DFT results

crystal & symmetry & theory & volume [Å³ per atom] \\
\hline
SmPd5Ag4 & P-4m2 & r2SCAN meta-GGA & 16.9 \\